| Compound | System | Method | Remark | Result |
|---|---|---|---|---|
| CH₃CH₂CH₂C adsorbate on the Al/Ni-terminated NiAl(110) facet | - | rev-vdW-DF2 | - | shortest adsorbate-to-substrate C–Ni bond distance 1.95 Å; shortest adsorbate-to-substrate C–Al bond distance 2.14 Å; max. C-C bond length (adsorbate) 1.54 Å |
| non-crystalline Al₂O₃ with 7.2 surface OH groups per square nanometer | reaction O-H* + MoO2Cl2 → O-MoO2Cl* + HCl at a full inhibitor layer of butylphosphonic acid (bound by BuPO3H2 + OH* → PC4H10O3* + H2O; 5.4 per nm²), 1.11 nm² surface unit cell, gas-phase pressure of 10 Pa | transition-state theory on HSE06-D3(BJ)//r²SCAN+rVV10 | not checked against measurements; from a constrained structure, not a true saddle; one patch of a glass that a learned potential made; the reference layer relaxed to a lower form; the slab has a lower form; with estimated vibrations | log10 of the surface reaction rate constant relative to the adsorbed state, k in s⁻¹, T = 400 °C -30.0 |